[r²SCAN+U] SrV(AsO4)2 (C2/m, no. 12): hydrostatic pressure coefficient of the energy gap = -9.3 meV/GPa, calculated dE_g/d ln V = 0.53 eV, calculated logarithmic volume derivative of the minimum direct bandgap = 0.23 eV, d ln μ/d ln V of the magnetic moment μ = 0.19, B = 56.6 GPa
[DFT (r2SCAN)] ScHf6Zr (Amm2, no. 38): absorptive part ε_2 of the interband dielectric function averaged from 800 to 2500 nm = 34
[DFT (r2SCAN)] ScAs (P63/mmc, no. 194): 400–700 nm absorption cross section per volume of a sphere in water in the small-particle limit = 12 μm²/μm³, 700–1350 nm absorption cross section per volume of a sphere in water in the small-particle limit = 4.9 μm²/μm³
[DFT (r2SCAN)] Ba2PtCuAl4 (Amm2, no. 38): n(Ba 5p) per atom summed over filled states = 6.0, E_F-referenced center of mass of the occupied Ba 5p partial DOS = -13.85 eV, n(Pt 5d) per atom summed over filled states = 9.1, E_F-referenced center of mass of the occupied Pt 5d partial DOS = -3.96 eV, n(Cu 3d) per atom summed over filled states = 9.7, E_F-referenced center of mass of the occupied Cu 3d partial DOS = -3.60 eV